Calculated properties

formula	symmetry	method	result
Y3BSe2	Fddd, #70	r2SCAN meta-GGA	states at the Fermi level per eV per atom of its element (Y 4d) 0.14; states at the Fermi level per eV per atom of its element (B 2p) 0.47; states at the Fermi level per eV per atom of its element (Se 4p) 0.019
Ta5MnRu4	P4/mmm, #123	r2SCAN meta-GGA	states at the Fermi level per eV per atom of its element (Ta 5d) 0.72; states at the Fermi level per eV per atom of its element (Mn 3d) 0.35; states at the Fermi level per eV per atom of its element (Ru 4d) 0.72
P2Te	C2/m, #12	r2SCAN+rVV10	states at the Fermi level per eV per atom of its element (P 3p) 0.14; states at the Fermi level per eV per atom of its element (Te 5s) 0.012; states at the Fermi level per eV per atom of its element (Te 5p) 0.59
Y2RuZn	P4/mmm, #123	r2SCAN meta-GGA	states at the Fermi level per eV per atom of its element (Y 4d) 0.65; states at the Fermi level per eV per atom of its element (Ru 4d) 0.54; states at the Fermi level per eV per atom of its element (Zn 3d) 0.017
ScFeAl	Amm2, #38	r2SCAN meta-GGA	states at the Fermi level per eV per atom of its element (Sc 3d) 0.44; states at the Fermi level per eV per atom of its element (Fe 3d) 0.41; states at the Fermi level per eV per atom of its element (Al 3p) 0.21
Sr2Rh5As4	Fmmm	r2SCAN meta-GGA	states at the Fermi level per eV per atom of its element (Sr 4d) 0.25; states at the Fermi level per eV per atom of its element (Rh 4d) 0.54; states at the Fermi level per eV per atom of its element (As 4s) 0.024; states at the Fermi level per eV per atom of its element (As 4p) 0.38
NaYbSe2	R-3m, #166	r2SCAN meta-GGA	states at the Fermi level per eV per atom of its element (Yb 5d) 0.032; states at the Fermi level per eV per atom of its element (Yb 4f) 2.06; states at the Fermi level per eV per atom of its element (Se 4p) 0.43
Sc4CoAl3	P4/mmm	r2SCAN meta-GGA	states at the Fermi level per eV per atom of its element (Sc 3d) 0.50; states at the Fermi level per eV per atom of its element (Co 3d) 0.15; states at the Fermi level per eV per atom of its element (Al 3p) 0.15
BaMg5Ag2	Immm, #71	r2SCAN meta-GGA	states at the Fermi level per eV per atom of its element (Ba 5d) 1.44; states at the Fermi level per eV per atom of its element (Ag 4d) 0.028
BaSr2Ni	Pnna, #52	r2SCAN meta-GGA	states at the Fermi level per eV per atom of its element (Ba 5d) 0.47; states at the Fermi level per eV per atom of its element (Sr 4d) 0.36; states at the Fermi level per eV per atom of its element (Ni 3d) 0.084
SrCu5P3	Cmcm	r2SCAN meta-GGA	states at the Fermi level per eV per atom of its element (Sr 4d) 0.16; states at the Fermi level per eV per atom of its element (Cu 3d) 0.19; states at the Fermi level per eV per atom of its element (P 3p) 0.52
V4GeC2As	P-6m2, #187	r2SCAN meta-GGA	states at the Fermi level per eV per atom of its element (V 3d) 1.18; states at the Fermi level per eV per atom of its element (Ge 4s) 0.040; states at the Fermi level per eV per atom of its element (Ge 4p) 0.26; states at the Fermi level per eV per atom of its element (C 2p) 0.081; states at the Fermi level per eV per atom of its element (As 4s) 0.025; states at the Fermi level per eV per atom of its element (As 4p) 0.18
Sc2ZrSb3	I4/mmm	r2SCAN+rVV10	states at the Fermi level per eV per atom of its element (Sc 3d) 0.39; states at the Fermi level per eV per atom of its element (Zr 4d) 0.86; states at the Fermi level per eV per atom of its element (Sb 5s) 0.005; states at the Fermi level per eV per atom of its element (Sb 5p) 0.11
Ca3Cu2Al7	R-3m	r2SCAN meta-GGA	states at the Fermi level per eV per atom of its element (Ca 3d) 0.40; states at the Fermi level per eV per atom of its element (Cu 3d) 0.071; states at the Fermi level per eV per atom of its element (Al 3p) 0.32
PdGa12Al6	R-3, #148	r2SCAN meta-GGA	states at the Fermi level per eV per atom of its element (Pd 4d) 0.20; states at the Fermi level per eV per atom of its element (Ga 4s) 0.089; states at the Fermi level per eV per atom of its element (Ga 4p) 0.26; states at the Fermi level per eV per atom of its element (Al 3p) 0.19
TiNbPd	P-3m1	r2SCAN meta-GGA	states at the Fermi level per eV per atom of its element (Ti 3d) 1.05; states at the Fermi level per eV per atom of its element (Nb 4d) 0.77; states at the Fermi level per eV per atom of its element (Pd 4d) 0.23
FeAuCl5	P-1	r2SCAN+U+rVV10	states at the Fermi level per eV per atom of its element (Fe 3d) 0.013; states at the Fermi level per eV per atom of its element (Au 5d) 0.11; states at the Fermi level per eV per atom of its element (Cl 3p) 0.030
V6GaGe	Pm-3, #200	r2SCAN meta-GGA	states at the Fermi level per eV per atom of its element (V 3d) 1.37; states at the Fermi level per eV per atom of its element (Ga 4s) 0.019; states at the Fermi level per eV per atom of its element (Ga 4p) 0.30; states at the Fermi level per eV per atom of its element (Ge 4s) 0.019; states at the Fermi level per eV per atom of its element (Ge 4p) 0.18
La2Ni3Si5	Ibam, #72	r2SCAN meta-GGA	states at the Fermi level per eV per atom of its element (La 5d) 0.28; states at the Fermi level per eV per atom of its element (La 4f) 0.074; states at the Fermi level per eV per atom of its element (Ni 3d) 0.33; states at the Fermi level per eV per atom of its element (Si 3p) 0.19
V2FeCoP2	Pmc2_1, #26	r2SCAN meta-GGA	states at the Fermi level per eV per atom of its element (V 3d) 0.53; states at the Fermi level per eV per atom of its element (Fe 3d) 0.36; states at the Fermi level per eV per atom of its element (Co 3d) 0.20; states at the Fermi level per eV per atom of its element (P 3p) 0.022
SrMg3Cu	Pm-3m, #221	r2SCAN meta-GGA	states at the Fermi level per eV per atom of its element (Sr 4d) 1.08; states at the Fermi level per eV per atom of its element (Cu 3d) 0.051
LaAuN	P4/nmm, #129	r2SCAN meta-GGA	states at the Fermi level per eV per atom of its element (La 5d) 0.10; states at the Fermi level per eV per atom of its element (La 4f) 0.047; states at the Fermi level per eV per atom of its element (Au 5d) 0.10; states at the Fermi level per eV per atom of its element (N 2p) 0.29
ScPd15Zn4	P4/mmm	r2SCAN meta-GGA	states at the Fermi level per eV per atom of its element (Sc 3d) 0.43; states at the Fermi level per eV per atom of its element (Pd 4d) 1.01; states at the Fermi level per eV per atom of its element (Zn 3d) 0.017
CuZn2GaSe4	R3m, #160	r2SCAN meta-GGA	states at the Fermi level per eV per atom of its element (Cu 3d) 0.30; states at the Fermi level per eV per atom of its element (Zn 3d) 0.002; states at the Fermi level per eV per atom of its element (Ga 4s) 0.42; states at the Fermi level per eV per atom of its element (Ga 4p) 0.21; states at the Fermi level per eV per atom of its element (Se 4p) 0.20
Ag4SnSe4	Cmcm, #63	r2SCAN+rVV10	states at the Fermi level per eV per atom of its element (Ag 4d) 0.005; states at the Fermi level per eV per atom of its element (Sn 5s) 0.00; states at the Fermi level per eV per atom of its element (Sn 5p) 0.001; states at the Fermi level per eV per atom of its element (Se 4p) 0.016
LaCu4P3	P4/mmm, #123	r2SCAN meta-GGA	states at the Fermi level per eV per atom of its element (La 5d) 0.34; states at the Fermi level per eV per atom of its element (La 4f) 0.10; states at the Fermi level per eV per atom of its element (Cu 3d) 0.18; states at the Fermi level per eV per atom of its element (P 3p) 0.48
La2YZnO	P4/mmm	r2SCAN meta-GGA	states at the Fermi level per eV per atom of its element (La 5d) 0.99; states at the Fermi level per eV per atom of its element (La 4f) 0.11; states at the Fermi level per eV per atom of its element (Y 4d) 0.83; states at the Fermi level per eV per atom of its element (Zn 3d) 0.014; states at the Fermi level per eV per atom of its element (O 2p) 0.035
SrCa2AgN	P4/mmm, #123	r2SCAN+rVV10	states at the Fermi level per eV per atom of its element (Sr 4d) 0.57; states at the Fermi level per eV per atom of its element (Ca 3d) 0.39; states at the Fermi level per eV per atom of its element (Ag 4d) 0.019; states at the Fermi level per eV per atom of its element (N 2p) 0.18
Nb	P-1	r2SCAN meta-GGA	states at the Fermi level per eV per atom of its element (Nb 4d) 0.93
RbBi4S6	Cmcm, #63	r2SCAN+rVV10	states at the Fermi level per eV per atom of its element (Bi 6s) 0.006; states at the Fermi level per eV per atom of its element (Bi 6p) 0.30; states at the Fermi level per eV per atom of its element (S 3p) 0.054
URu2Al10	Cmcm, #63	r2SCAN meta-GGA	states at the Fermi level per eV per atom of its element (U 6d) 0.32; states at the Fermi level per eV per atom of its element (U 5f) 1.58; states at the Fermi level per eV per atom of its element (Ru 4d) 0.31; states at the Fermi level per eV per atom of its element (Al 3p) 0.16
La6Ge2PTe3	C2/m	r2SCAN+rVV10	states at the Fermi level per eV per atom of its element (La 5d) 0.35; states at the Fermi level per eV per atom of its element (La 4f) 0.041; states at the Fermi level per eV per atom of its element (Ge 4s) 0.001; states at the Fermi level per eV per atom of its element (Ge 4p) 0.10; states at the Fermi level per eV per atom of its element (P 3p) 0.037; states at the Fermi level per eV per atom of its element (Te 5s) 0.001